| crystal | space group | system | method | remark | result | lab value |
|---|---|---|---|---|---|---|
| SrCa<sub>3</sub>SiGeO<sub>8</sub> | C2 | - | HISS | - | electron effective mass 0.45 electron masses | - |
| TiGeO4 | I-4m2 | -3.6% biaxial strain in the (110) plane, other dimensions held | r2SCAN+D3(BJ) | - | mean electronic relative permittivity 4.755; long-wavelength refractive index (mean over directions) 2.181 | - |
| GaSb | - | -2% biaxial strain in the (001) plane | HSE06 | - | volume 28 Å³ per atom | - |
| hexagonal diamond Si | P6<sub>3</sub>/mmc | - | HSE06 | - | calculated smallest direct gap 1.720 eV | Si (Fd-3m): smallest direct gap 3.5 eV (approximate value) |
| monoclinic I4 K2 Na1 Rb1 | #10 | - | LDA | - | hole mass (harmonic mean over directions) 0.813 m_e | - |
| PbO | Fm-3m | - | HSE06 | - | calculated band gap 0.2 eV | PbO (phase not stated): band gap 2.8 eV |
| V5Cr | Cmmm | - | PET-OMat-S (machine-learned potential) | - | volume 13 Å³ per atom | - |
| In<sub>2</sub>GaTeSe<sub>2</sub> | P3m1 | +0.8% uniaxial strain along [11-20] | rVV10 | without LO-TO splitting | highest zone-center phonon 238 cm⁻¹ | - |
| TiMo<sub>3</sub>CN<sub>3</sub> | Pm-3m | - | rMS-RPBEl | - | density of states within about 0.2 eV of the Fermi level 0.571 states/eV per atom | - |
| Ca<sub>3</sub>S<sub>2</sub>Se | P-3m1 | - | r2SCAN | - | electron effective mass 0.42 electron masses | - |
| YV2Ge2 | I4/mmm | - | RPA@r2SCAN | - | formation energy -0.6 eV per atom | - |
| BaSrBiTaO<sub>6</sub> | Cm | - | LC-ωPBE | - | volume 15 Å³ per atom | - |